DFT results

Ga₃O₆Sc (space group #146), carriers: electrons
functional: PBEsol, with the gap widened to HSE06's
optical dielectric constant ε∞ with the gap opened to match HSE06: 4.0
static dielectric constant with the band gap corrected to the HSE06 value: 16.7

Th3As4 (space group I-43d), carriers: electrons
functional: PBEsol, with the gap widened to HSE06's
optical dielectric constant ε∞ with the gap opened to match HSE06: 22.7
static dielectric constant with the band gap corrected to the HSE06 value: 36.9